crystal; symmetry; system; functional; N(E) within ~0.4 eV of E_F [states/eV per atom]
Cs2PbPdCl6; Fm-3m; substitutional platinum on the palladium site (PtPd), site fraction 1/4; PBEsol; 0.343